DFT results

We ran r2SCAN+rVV10 on NbMoW₂S₃Se₅ (Pm) (remark: doubtful: it includes the strain energy of another functional's geometry) and found that its energy relative to the composition-weighted average of NbW₃S₃Se₅ and NbMo₃S₃Se₅ in their Pm forms is -1.349 meV/atom.